Simulation summary

Task: estimate the scalar-relativistic Hartree-Fock result for a neutral Hf atom interacting with a neutral W atom in vacuum (b = 0 trajectory on the lowest electronic state found, as a function of relative translational energy) (remark: not checked against measurements; lacks spin-orbit coupling, which matters here).
Answer: minimum interatomic separation R_min in a collision at 3 eV 1.979 angstrom, minimum interatomic separation R_min in a collision at 10 eV 1.695 angstrom, minimum interatomic separation R_min in a collision at 30 eV 1.457 angstrom and minimum interatomic separation R_min in a collision at 100 eV 1.197 angstrom

Q: What does scalar-relativistic CCSD(T) give for a neutral Ti atom interacting with a neutral W atom in vacuum (b = 0 trajectory on the lowest electronic state found, as a function of relative translational energy) (remark: not checked against measurements; lacks spin-orbit coupling, which matters here; less sure, as one determinant describes the pair poorly)?
A: The minimum interatomic separation R_min in a collision at 1 eV is 1.624 angstrom and the minimum interatomic separation R_min in a collision at 3 eV is 1.560 angstrom.